r²SCAN with semicore states run on amorphous multicomponent oxide with In, Ga and Zn cations in a mole ratio of 1:1:4, O atom (bonded to 1 Ga and 3 Zn at 1.85 to 2.01 Å), non-defective cell, melt-quench realization 2 (remark: such values missed their lab check; a learned potential made the glass) finished: ¹⁷O quadrupole coupling constant (C_Q) = 2.10 MHz